First-principles data

## Ni₄Si₄Ti₂Zr (Immm)
hybrid DFT (HSE06) results
Hill-averaged shear modulus G_H: 118.2 GPa
VRH Young's modulus: 293.5 GPa
ω_max(Γ) of the simulation cell: 461.0 cm⁻¹
Poisson's ratio (Voigt–Reuss–Hill average): 0.241
isotropic aggregate V_P: 7.502 km/s
polycrystalline transverse sound velocity: 4.381 km/s

## Au₃Lu (Pmmn), (100) surface, d_slab = 7.4 Å
hybrid DFT (HSE06) results
remark: doubtful
DOS within ~0.2 eV of E_F: 0.316 states/eV per atom